* Y2Cu2GeSn [P3m1], neutral Cu vacancy (7-fold site), 24-atom cell, from the pure elements: BEEF-vdW (remark: doubtful: it includes the strain energy of another functional's geometry) formation energy E_f 0.7 eV
* LiBeAs [P63mc, No. 186], neutral As vacancy (V(As)), relative to the pure elements, supercell of 72 atoms: LDA (remark: doubtful: it includes the strain energy of another functional's geometry) formation energy E_f 4.2 eV
* Nb2CP MAX phase, neutral C vacancy (V(C)), relative to the pure elements, supercell of 32 atoms: PBEsol formation energy E_f 1.3 eV
* Ti3CrC4 [R-3m, No. 166], neutral C vacancy (V(C)) (next to 3 Cr and 3 Ti), relative to the pure elements, supercell of 32 atoms: PET-OMat-S (machine-learned potential) formation energy E_f -0.4 eV